Computed values

With PBEsol, we obtain for a neutral missing Cu atom (next to 5 Cu, 4 Ga and 2 Sc) in Cu6Ga5Sc3 (space group C2/m, #12) (28-atom cell, from the pure elements) a formation energy of 1.13 eV. Calculations on N substituting for B in ZrFe3B2 (space group P6/mmm) (1 in 12) with PBEsol+DMFT yield a largest lasting moment of a d shell in the paramagnet of 0.540 μB and a largest instantaneous moment of a d shell of 1.811 μB. With r²SCAN+D3(BJ), we obtain for a neutral missing Si atom in Pd5Si (space group Cmcm, #63) (36-atom cell, Si-rich) a formation energy of 2.55 eV. With rVV10, we obtain for Ge8S5Se2Te (space group Cm, #8) an energy of mixing from Ge4SeTe3 and Ge4SeS3 in the Pm structure of 16.48 meV/atom. Calculations on Cd substituting for Ga in a sheet of HgGaTeI (1 in 9) with r2SCAN yield a net spin moment of the cell of 1 μB and a largest spin moment on one atom of 0.152 μB. With PBEsol+D3(BJ), we obtain for a neutral B interstitial in Ga2AlB3As6 (space group Cm) (48-atom cell) (remark: doubtful: the moment doesn't fit the electron count, so bands are partly filled on this k-mesh) a net spin moment of the cell of 0.667 μB and a largest spin moment on one atom of 0.064 μB. With r2SCAN, we obtain for Ir2O12Y5 (space group C2/m, #12) a density of states within about 0.4 eV of the Fermi level of 0.199 states/eV per atom, a spin polarisation near the Fermi level of -80.59 % and a largest spin moment on one atom of 0.750 μB. Calculations on PtRh4Ti5 (101) (space group P4/mmm, #123) (11.4 Å film) with r²SCAN+D3(BJ) yield a density of states within about 0.2 eV of the Fermi level of 0.929 states/eV per atom.